First-principles data

r2SCAN predicts that the (01-12) surface plane of Sr3IrO6 [R-3] (outermost layer Sr, subsurface 2 O, Sr and 2 O) has an E_surf of 0.91 J m⁻².
HSE06 gives the (100) surface plane of β-antimony tetroxide (outermost layer half a plane of Sb, subsurface O, from the bulk band edges) an ionization potential of 6.54 eV.
HSE06 gives a nearest-neighbor Sr_Hf–Si_Hf pair in baddeleyite-type hafnium oxide (remark: the host may rearrange around Si_Hf–Sr_Hf(+1); a lower state of Si_Hf–Sr_Hf(+1) may be missing) a spin magnetic moment in the +1 charge state of 1 Bohr magnetons.
r2SCAN gives Sr3Fe2RuO9 [P-3m1] a shortest Fe–O bond length of 1.92 Å, a shortest Ru–O bond length of 1.94 Å and a shortest Sr–O bond length of 2.74 Å.
HSE06 predicts that H_i in Ag2In2Te3S [C2] has a (0/+) defect level above the top of the valence band of 1.05 eV and a (0/+) defect level below the bottom of the conduction band of 0.01 eV.
r²SCAN+rVV10 with HSE06 band edges gives Br_Se in rocksalt lead selenide (in the growth environment that most promotes this defect) (remark: further charges may be stable) a formation energy E_f of the defect with charge +1 for a Fermi level at the top of the valence band of -0.47 eV and a formation energy E_f of the defect with charge 0 for a Fermi level at the top of the valence band of 0.25 eV.
r²SCAN+rVV10 with HSE06 band edges predicts that K_Ba in Ba4SeS3 [Cmmm] (at (x, y, z) = (0.24, 0, 0), Wyckoff 4g) (remark: further charges may be stable) has a zero-phonon transition energy for electron capture by the q = 0 defect of 2.44 eV, a dFC (electron capture, initial charge state 0) of 0.49 eV, an average vibrational quantum for electron capture by a centre of charge 0 of 20 meV, a lower bound on the electron–phonon coupling strength (Huang–Rhys S) for electron capture at defect charge 0 of 25.0, a classical electron capture barrier for charge state 0 of 1.96 eV and an emission maximum assuming radiative electron capture by a center of charge 0 of 1.96 eV.
HSE06 gives the (001) surface plane of AgVOF4 [P21/c] (outermost layer F, subsurface O, from the bulk band edges) an electron affinity χ of 5.06 eV.
r²SCAN with HSE06 band edges gives GeSi3 [P-4m2] a p-type pinning level above the valence band edge of -1.46 eV and an n-type pinning energy below the conduction band minimum of -1.19 eV.
HSE06 predicts that a nearest-neighbor V_O–Hf_Al pair in sapphire (alumina) has a complex binding energy (Hf_Al^• + V_O^•• ⇌ (Hf_Al-V_O)^•••, energy cost of separating the pair) of -1.10 eV, a complex binding energy (Hf_Al^• + V_O^• ⇌ (Hf_Al-V_O)^••, energy cost of separating the pair) of -0.20 eV, a complex binding energy (Hf_Al^• + V_O^× ⇌ (Hf_Al-V_O)^•, energy cost of separating the pair) of 0.53 eV, a complex binding energy (Hf_Al^× + V_O^× ⇌ (Hf_Al-V_O)^×, energy cost of separating the pair) of 1.85 eV, a complex binding energy (Hf_Al′ + V_O^× ⇌ (Hf_Al-V_O)′, energy cost of separating the pair) of 2.72 eV and a complex binding energy (Hf_Al′ + V_O′ ⇌ (Hf_Al-V_O)′′, energy cost of separating the pair) of 3.34 eV.
r2SCAN gives the (120) surface plane of NaMoSbO5 [P21/c] (outermost layer O, subsurface O, Mo, Na, O, O and SbO) an E − E_VBM of occupied surface states of 0.37 eV, a depth of empty surface states below the conduction band minimum of 0.31 eV and a mean of the two principal surface stresses (tension positive) of 0.0 N/m.
r²SCAN with HSE06 band edges predicts that Cu_i in copper(I) sulfide [P43212] has a (0/+) defect level above the top of the valence band of 1.72 eV, a (0/+) defect level below the bottom of the conduction band of 0.02 eV, a (-/0) defect level above the top of the valence band of 1.73 eV and a (-/0) defect level below the bottom of the conduction band of 0.01 eV.
r²SCAN with HSE06 band edges predicts that Fe_Sn in Ti2SnO6 [P-31m] (remark: further charges may be stable) has a spectral width of the emission at T = 300 K (e⁻ capture, initial q = +4) of 0.50 eV.
r²SCAN with HSE06 band edges gives Au on Ge's site in zinc-blende GeSi [F-43m] (remark: further charges may be stable) a spectral width of the emission at T = 300 K (e⁻ capture, initial q = 0) of 0.25 eV.
r2SCAN gives the (011) surface plane of Y3Rh3Ga8 [Immm] (outermost layer Ga, subsurface Rh and, on the other side, outermost layer Ga, subsurface Y) a mean specific surface energy of 1.38 J m⁻² and a half the trace of the mean surface stress tensor (tensile positive) of 0.9 N/m.
r2SCAN predicts that the (010) surface of BaBi2O5 [Cmcm] (ending in 2 O over Ba) has an outward displacement of the outermost O atoms relative to the slab centre of -0.12 Å.
r2SCAN predicts that neutral V_Al in Fe2MnAl [I4mm] (Al-rich conditions) has an E_form of 2.33 eV.
r2SCAN predicts that a nearest-neighbor Li_Ga–As_N pair in α-gallium nitride (remark: As_N–Li_Ga can rearrange into a lower defect) has a (0/+) defect level above the top of the valence band of 0.44 eV, a (-/0) defect level above the top of the valence band of 0.86 eV and a (2-/-) defect level above the top of the valence band of 1.69 eV.
r²SCAN with HSE06 band edges gives V_As in IrSbAs [P21/c] (remark: further charges may be stable) a (-/0) defect level above the top of the valence band of 0.14 eV and a (-/0) defect level below the bottom of the conduction band of 1.14 eV.
r2SCAN gives the (10-11) surface plane of Sr3Cr2O8 [R-3m] (outermost layer Sr, subsurface O) a vacuum work function of 3.35 eV.
r²SCAN with HSE06 band edges predicts that N_Al in In3AlN4 [Cm] (Δμ from equilibrium with the host's decomposition products) has a formation energy for EF in the middle of the band gap of 5.25 eV.
HSE06 gives the (001) surface plane of Zn3In2O6 [P21/m] (outermost layer 3 O, subsurface 3 Zn, from the bulk band edges) an electron affinity χ of 4.84 eV.
HSE06 predicts that the (001) surface plane of gadolinium aluminate perovskite [Pnma] (outermost layer 2 O, subsurface O, from the bulk band edges) has an electron affinity χ of 0.63 eV.
r²SCAN with HSE06 band edges predicts that V_Al in kyanite-type Al2GeO5 [P-1] (2i site, fractional coordinates 0.04, 0.32, 0.3, growth regime where this defect forms most readily) (remark: further charges may be stable) has a formation energy E_f of the defect with charge +2 for a Fermi level at the top of the valence band of 4.90 eV, a formation energy E_f of the defect with charge -2 for a Fermi level at the top of the valence band of 9.74 eV and a formation energy E_f of the defect with charge -3 for a Fermi level at the top of the valence band of 13.12 eV.
r²SCAN+rVV10 with HSE06 band edges gives In on Cd's site in defect chalcopyrite CdAl2Te4 [I-4] (in the growth that favours it most) a formation energy for EF in the middle of the band gap of 0.18 eV.
HSE06 gives Ta on Nb's site in Li2TaNbO6 [R3] a (0/4+) defect level above the top of the valence band of 0.92 eV and a (0/4+) defect level below the bottom of the conduction band of 4.23 eV.
r2SCAN predicts that the (010) surface plane of monoclinic strontium orthosilicate (outermost layer half a plane of Sr2O2, subsurface Sr) has an outward displacement of the outermost Sr atoms relative to the slab centre of -0.16 Å and an outward displacement of the outermost O atoms relative to the slab centre of -0.10 Å.
HSE06 gives the (111) surface plane of lithium orthogermanate [Cmcm] (outermost layer O, subsurface Li and 2 Li, from the bulk band edges) an ionization potential of 7.06 eV.
r²SCAN with HSE06 band edges predicts that C_O in RbYO2 [R-3m] (in the growth environment that most promotes this defect) (remark: further charges may be stable) has a formation energy for EF in the middle of the band gap of 4.78 eV.
HSE06 gives Bi2SeS2 [R-3m] a calculated band gap energy Eg of the free-standing monolayer of 1.71 eV.
r2SCAN predicts that the (110) surface plane of La2MgCu2 [P4/mbm] (outermost layer half a plane of Mg, subsurface La) has an E_surf of 0.99 J m⁻².
HSE06 gives the (001) surface plane of double perovskite Sr2CdWO6 [P21/c] (outermost layer 2 O, subsurface CdW, from the bulk band edges) an electron affinity χ of 2.50 eV.